DFT results

[r2SCAN+rVV10] single Re atom on free-standing monolayer 1H-MoSe2 with a single Mo vacancy, adsorbed state, relaxed: atoms-in-molecules (AIM) charge on Re = 0.72 e, Hirshfeld spin moment of Re = 0.32 μ_B, total spin moment M_tot = 1 μ_B, minimum Re–Se separation = 2.50 Å
[DFT-r2SCAN] cubic Cu [Fm-3m, #225], Re substituting for Cu at the unstable stacking fault for 1/2[1-10] slip on (110): rhenium Bader net charge at the nearest site to the fault plane = 0.05 e, nearest-neighbor distance of Re on the site nearest the fault plane = 2.401 Å, net atomic charge of Re from Bader analysis, far from the fault = 0.01 e, distance between Re and its closest neighboring atom, far from the fault = 2.553 Å, relaxation volume at a bulk-like site far from the fault plane = 4.3 Å^3
[DFT-r2SCAN] hexagonal Ru [P63/mmc, #194], Re substituting for Ru at the I1 intrinsic stacking fault on (0001): rhenium Bader net charge at the nearest site to the fault plane = 0.32 e, nearest-neighbor distance of Re on the site nearest the fault plane = 2.674 Å, net atomic charge of Re from Bader analysis, far from the fault = 0.36 e, distance between Re and its closest neighboring atom, far from the fault = 2.639 Å, relaxation volume at a bulk-like site far from the fault plane = 1.1 Å^3
[r2SCAN+rVV10] isolated Re atom on a suspended pristine 1T-ZrS2 monolayer, adsorbed state, relaxed: atoms-in-molecules (AIM) charge on Re = 0.44 e, Hirshfeld spin moment of Re = 0.77 μ_B, total spin moment M_tot = 1 μ_B, minimum Re–S separation = 2.27 Å, minimum Re–Zr separation = 2.87 Å
[r2SCAN+rVV10] single Re adatom on free-standing pristine graphene, adsorbed state, relaxed: atoms-in-molecules (AIM) charge on Re = 0.33 e, Hirshfeld spin moment of Re = 4.65 μ_B, total spin moment M_tot = 5 μ_B, minimum Re–C separation = 2.18 Å
[DFT-r2SCAN] an extra Re atom in amorphous WN, relaxed from the largest voids, mean over sites (remark: a learned potential made the glass): q_Bader(Re) at the lowest-barrier saddle point = 1.00 e, volume of the Bader basin of Re at the easiest hop's saddle = 14.6 Å^3, magnetic moment of Re at the easiest hop's saddle = 0.0 μ_B, first-neighbor distance of Re at the saddle of the hop with the lowest activation energy = 1.95 Å
[r2SCAN+rVV10] single Re atom on free-standing monolayer 1H-MoS2 with one S of the top layer substituted by O, adatom binding site reached from the lower side: atoms-in-molecules (AIM) charge on Re = 0.68 e, Hirshfeld spin moment of Re = 1.67 μ_B, total spin moment M_tot = 3 μ_B, minimum Re–S separation = 2.21 Å, minimum Re–Mo separation = 2.82 Å
[r2SCAN+rVV10] one Re atom on free-standing monolayer h-BN with a single B vacancy, where it lands: atoms-in-molecules (AIM) charge on Re = 1.29 e, Hirshfeld spin moment of Re = 1.53 μ_B, total spin moment M_tot = 2 μ_B, minimum Re–N separation = 1.89 Å